We ran DFT-r2SCAN on Mg2PdAu4 [I4/mmm] and found that its electric field gradient (EFG) V_zz at magnesium nuclei is 1.80 ×10²¹ V/m², its EFG asymmetry parameter η at the Mg site is 0.40, its absolute value of eQV_zz/h at the magnesium nucleus is 8.65 MHz, its highest nuclear quadrupole resonance frequency of magnesium is 2.52 MHz, its electric field gradient (EFG) V_zz at palladium nuclei is -5.86 ×10²¹ V/m² and its EFG asymmetry parameter η at the Pd site is 0.00. We ran r2SCAN+rVV10 on MgGa2Br2Cl6 [P-3] and found that its electric field gradient (EFG) V_zz at chlorine nuclei is 16.7 ×10²¹ V/m², its EFG asymmetry parameter η at the Cl site is 0.39, its absolute value of eQV_zz/h at the chlorine nucleus is 33.0 MHz and its highest nuclear quadrupole resonance frequency of chlorine is 16.9 MHz. We ran r2SCAN+rVV10 on In3Te3I [No. 62] and found that its electric field gradient (EFG) V_zz at iodine nuclei is 54.3 ×10²¹ V/m², its EFG asymmetry parameter η at the I site is 0.15, its absolute value of eQV_zz/h at the iodine nucleus is 903 MHz and its highest nuclear quadrupole resonance frequency of iodine is 270 MHz. We ran DFT-r2SCAN on ScPd2Al [P4/mmm] and found that its electric field gradient (EFG) V_zz at scandium nuclei is 0.06 ×10²¹ V/m², its EFG asymmetry parameter η at the Sc site is 0.00, its absolute value of eQV_zz/h at the scandium nucleus is 0.345 MHz, its highest nuclear quadrupole resonance frequency of scandium is 0.074 MHz, its electric field gradient (EFG) V_zz at palladium nuclei is -2.40 ×10²¹ V/m² and its EFG asymmetry parameter η at the Pd site is 0.00. When Ba2RhTaO6 [No. 225] is calculated with DFT-r2SCAN, the electric field gradient (EFG) V_zz at barium nuclei is 0.00 ×10²¹ V/m², the electric field gradient (EFG) V_zz at rhodium nuclei is 0.00 ×10²¹ V/m², the electric field gradient (EFG) V_zz at tantalum nuclei is 0.00 ×10²¹ V/m², the electric field gradient (EFG) V_zz at oxygen nuclei is 8.36 ×10²¹ V/m², the EFG asymmetry parameter η at the O site is 0.00 and the absolute value of eQV_zz/h at the oxygen nucleus is 5.18 MHz. We ran r2SCAN+U on KSr2UO5 [Immm] and found that its electric field gradient (EFG) V_zz at potassium nuclei is 2.29 ×10²¹ V/m², its EFG asymmetry parameter η at the K site is 0.16, its absolute value of eQV_zz/h at the potassium nucleus is 3.34 MHz, its highest nuclear quadrupole resonance frequency of potassium is 1.68 MHz, its electric field gradient (EFG) V_zz at strontium nuclei is 6.67 ×10²¹ V/m² and its EFG asymmetry parameter η at the Sr site is 0.44. When MgWB4 [No. 71] is calculated with DFT-r2SCAN, the electric field gradient (EFG) V_zz at boron nuclei is 0.82 ×10²¹ V/m², the EFG asymmetry parameter η at the B site is 0.93, the absolute value of eQV_zz/h at the boron nucleus is 0.808 MHz and the highest nuclear quadrupole resonance frequency of boron is 0.459 MHz. When SrTh(BO3)2 [No. 148] is calculated with DFT-r2SCAN, the electric field gradient (EFG) V_zz at oxygen nuclei is -5.46 ×10²¹ V/m², the EFG asymmetry parameter η at the O site is 0.86, the absolute value of eQV_zz/h at the oxygen nucleus is 3.38 MHz and the highest nuclear quadrupole resonance frequency of oxygen is 0.915 MHz. When YSc2RhAl3Si2 [No. 38] is calculated with DFT-r2SCAN, the electric field gradient (EFG) V_zz at rhodium nuclei is 2.35 ×10²¹ V/m², the EFG asymmetry parameter η at the Rh site is 0.84, the electric field gradient (EFG) V_zz at silicon nuclei is -2.46 ×10²¹ V/m² and the EFG asymmetry parameter η at the Si site is 0.47. When BaCaAgF7 [P21/c] is calculated with DFT-r2SCAN, the electric field gradient (EFG) V_zz at calcium nuclei is 2.07 ×10²¹ V/m², the EFG asymmetry parameter η at the Ca site is 0.36, the absolute value of eQV_zz/h at the calcium nucleus is 2.05 MHz and the highest nuclear quadrupole resonance frequency of calcium is 0.432 MHz. When NaTcCl4 [No. 2] is calculated with r2SCAN+rVV10, the electric field gradient (EFG) V_zz at sodium nuclei is -0.22 ×10²¹ V/m², the EFG asymmetry parameter η at the Na site is 0.97, the absolute value of eQV_zz/h at the sodium nucleus is 0.545 MHz, the highest nuclear quadrupole resonance frequency of sodium is 0.313 MHz, the electric field gradient (EFG) V_zz at technetium nuclei is 22.9 ×10²¹ V/m² and the EFG asymmetry parameter η at the Tc site is 0.03. We ran DFT-r2SCAN on Ti2MoAl3 [No. 65] and found that its electric field gradient (EFG) V_zz at titanium nuclei is 2.46 ×10²¹ V/m², its EFG asymmetry parameter η at the Ti site is 0.02, its absolute value of eQV_zz/h at the titanium nucleus is 14.7 MHz, its highest nuclear quadrupole resonance frequency of titanium is 3.15 MHz, its electric field gradient (EFG) V_zz at molybdenum nuclei is -0.63 ×10²¹ V/m² and its EFG asymmetry parameter η at the Mo site is 0.03.